r²SCAN predicts that AgVOF4 (space group P21/c) has a strongest IR peak position of 641 cm⁻¹, a band strength A of the most intense IR absorption of 570 km/mol, an infrared intensity sum of 2670 km/mol and a largest ωLO among the polar modes of 1010 cm⁻¹.
r²SCAN+U and HSE06 predicts that Sr₃LaMn₂W₂O₁₂ (space group P1) has a strongest IR peak position of 286 cm⁻¹, a band strength A of the most intense IR absorption of 1844 km/mol, an infrared intensity sum of 20410 km/mol and a largest ωLO among the polar modes of 797 cm⁻¹.